| Crystal | Case | Theory | Remark | Result |
|---|---|---|---|---|
| dried non-crystalline SiO2 with strained, surface-exposed Si and free OH at an areal density of 1.4 nm⁻² | N atom (bonded to 2 C and Hf; accepting an H bond from O) of intact adsorbed Hf(NEtMe)4, coverage 0.69 × 10¹⁴ cm⁻² | PBEsol ΔSCF on r2SCAN+rVV10 geometries | its lab check passed, but had no case like this; one small patch, and a learned potential made the glass; the surface is metastable, as it has a lower form; at best metastable, as a reacted form is lower | binding energy E_b of the nitrogen 1s level with respect to the vacuum level of the surface without adsorbates (calibrated to one measured line) 403.62 eV |
| NH2- and NH-covered beta-phase Si3N4(0001) (6.0 and 6.0 per nm², respectively) | surface N atom (bonded to 2 H and Si, and to Nb of the adsorbate; donating an H bond to N; 0.1 Å above the adsorbate-free surface's top heavy atom) beside intact adsorbed NbCl5, coverage 0.67 × 10¹⁴ cm⁻² | HSE06 ΔSCF on r2SCAN+rVV10 geometries | its lab check passed, but had no case like this | binding energy E_b of the nitrogen 1s level with respect to the vacuum level of the surface without adsorbates (calibrated to one measured line) 402.82 eV; ΔE_B(N 1s) relative to the substrate line 2.39 eV |